DFT results

Cu4AuZn5 (#123) / r2SCAN meta-GGA / bandwidth of hyperbolic dispersion 0.00 eV / mean imaginary dielectric constant ε₂ due to interband transitions at wavelengths of 800 to 2500 nm 16
Ti3CrRh2 (#65) / r2SCAN meta-GGA / bandwidth of hyperbolic dispersion 0.00 eV / mean imaginary dielectric constant ε₂ due to interband transitions at wavelengths of 800 to 2500 nm 43
Sr8Rh3Ag2 (#65) / r2SCAN meta-GGA / bandwidth of hyperbolic dispersion 0.00 eV / mean imaginary dielectric constant ε₂ due to interband transitions at wavelengths of 800 to 2500 nm 31
ScAg2Zn2 (Cm) / r2SCAN meta-GGA / bandwidth of hyperbolic dispersion 0.00 eV / mean imaginary dielectric constant ε₂ due to interband transitions at wavelengths of 800 to 2500 nm 29
Mg7In3 (C2/m) / r2SCAN meta-GGA / bandwidth of hyperbolic dispersion 0.00 eV / mean imaginary dielectric constant ε₂ due to interband transitions at wavelengths of 800 to 2500 nm 65
TaNbPd (#107) / r2SCAN meta-GGA / bandwidth of hyperbolic dispersion 0.00 eV / mean imaginary dielectric constant ε₂ due to interband transitions at wavelengths of 800 to 2500 nm 43
YRhAu2 (#123) / r2SCAN meta-GGA / bandwidth of hyperbolic dispersion 0.00 eV / mean imaginary dielectric constant ε₂ due to interband transitions at wavelengths of 800 to 2500 nm 25
MgAg4Ga2 (#70) / r2SCAN meta-GGA / bandwidth of hyperbolic dispersion 0.00 eV / mean imaginary dielectric constant ε₂ due to interband transitions at wavelengths of 800 to 2500 nm 54
BaMg2AgGa (#107) / r2SCAN meta-GGA / bandwidth of hyperbolic dispersion 0.00 eV / mean imaginary dielectric constant ε₂ due to interband transitions at wavelengths of 800 to 2500 nm 35
La4CuGa (#11) / r2SCAN meta-GGA / bandwidth of hyperbolic dispersion 0.00 eV / mean imaginary dielectric constant ε₂ due to interband transitions at wavelengths of 800 to 2500 nm 50
Cu2Au2Zn7 (#12) / r2SCAN meta-GGA / bandwidth of hyperbolic dispersion 0.00 eV / mean imaginary dielectric constant ε₂ due to interband transitions at wavelengths of 800 to 2500 nm 37
Ca5Pt2Ge (#140) / r2SCAN meta-GGA / bandwidth of hyperbolic dispersion 0.00 eV / mean imaginary dielectric constant ε₂ due to interband transitions at wavelengths of 800 to 2500 nm 20
ordered Hf0.5Zr1.5Ni (#42) / r2SCAN meta-GGA / bandwidth of hyperbolic dispersion 0.00 eV / mean imaginary dielectric constant ε₂ due to interband transitions at wavelengths of 800 to 2500 nm 65
Pd8Te2Se (C2/m) / r2SCAN meta-GGA / bandwidth of hyperbolic dispersion 0.00 eV / mean imaginary dielectric constant ε₂ due to interband transitions at wavelengths of 800 to 2500 nm 40
BaRhPtBi2 (#11) / r2SCAN+rVV10 / bandwidth of hyperbolic dispersion 0.01 eV / mean imaginary dielectric constant ε₂ due to interband transitions at wavelengths of 800 to 2500 nm 33
Ni7GeSb2 (#139) / r2SCAN meta-GGA / bandwidth of hyperbolic dispersion 0.00 eV / mean imaginary dielectric constant ε₂ due to interband transitions at wavelengths of 800 to 2500 nm 62
Hf3PtN (#63) / r2SCAN meta-GGA / bandwidth of hyperbolic dispersion 0.00 eV / mean imaginary dielectric constant ε₂ due to interband transitions at wavelengths of 800 to 2500 nm 30
Sr2Pd2Bi (#71) / r2SCAN+rVV10 / bandwidth of hyperbolic dispersion 1.04 eV / mean imaginary dielectric constant ε₂ due to interband transitions at wavelengths of 800 to 2500 nm 11
La2MgPt4Si3 (#115) / r2SCAN meta-GGA / bandwidth of hyperbolic dispersion 0.00 eV / mean imaginary dielectric constant ε₂ due to interband transitions at wavelengths of 800 to 2500 nm 35
NaCuSe3 (#15) / r2SCAN meta-GGA / bandwidth of hyperbolic dispersion 0.00 eV / mean imaginary dielectric constant ε₂ due to interband transitions at wavelengths of 800 to 2500 nm 19
Y6Rh5Ga (Immm) / r2SCAN meta-GGA / bandwidth of hyperbolic dispersion 0.00 eV / mean imaginary dielectric constant ε₂ due to interband transitions at wavelengths of 800 to 2500 nm 30
LaMgPtZn2 (#44) / r2SCAN meta-GGA / bandwidth of hyperbolic dispersion 0.00 eV / mean imaginary dielectric constant ε₂ due to interband transitions at wavelengths of 800 to 2500 nm 43
NaCu4S4 (P-3m1) / r2SCAN meta-GGA / bandwidth of hyperbolic dispersion 0.69 eV / mean imaginary dielectric constant ε₂ due to interband transitions at wavelengths of 800 to 2500 nm 2.5
CuIn (#191) / r2SCAN meta-GGA / bandwidth of hyperbolic dispersion 0.00 eV / mean imaginary dielectric constant ε₂ due to interband transitions at wavelengths of 800 to 2500 nm 40
CaPt4Ga6 (#187) / r2SCAN meta-GGA / bandwidth of hyperbolic dispersion 0.00 eV / mean imaginary dielectric constant ε₂ due to interband transitions at wavelengths of 800 to 2500 nm 55
BaSbAs (#38) / r2SCAN+rVV10 / bandwidth of hyperbolic dispersion 0.12 eV / mean imaginary dielectric constant ε₂ due to interband transitions at wavelengths of 800 to 2500 nm 26
SrNiRhP2 (I-4m2) / r2SCAN meta-GGA / bandwidth of hyperbolic dispersion 0.00 eV / mean imaginary dielectric constant ε₂ due to interband transitions at wavelengths of 800 to 2500 nm 23
Y2Au2GeSi (#187) / r2SCAN meta-GGA / bandwidth of hyperbolic dispersion 0.00 eV / mean imaginary dielectric constant ε₂ due to interband transitions at wavelengths of 800 to 2500 nm 31
Sc2Mg (#164) / r2SCAN meta-GGA / bandwidth of hyperbolic dispersion 0.00 eV / mean imaginary dielectric constant ε₂ due to interband transitions at wavelengths of 800 to 2500 nm 33
Mg2RhGe (#160) / r2SCAN meta-GGA / bandwidth of hyperbolic dispersion 0.25 eV / mean imaginary dielectric constant ε₂ due to interband transitions at wavelengths of 800 to 2500 nm 27
Sc3Mg2Ni3 (P63/mcm) / r2SCAN meta-GGA / bandwidth of hyperbolic dispersion 0.00 eV / mean imaginary dielectric constant ε₂ due to interband transitions at wavelengths of 800 to 2500 nm 46
Ca2Ni4PdAs3 (#115) / r2SCAN meta-GGA / bandwidth of hyperbolic dispersion 0.00 eV / mean imaginary dielectric constant ε₂ due to interband transitions at wavelengths of 800 to 2500 nm 24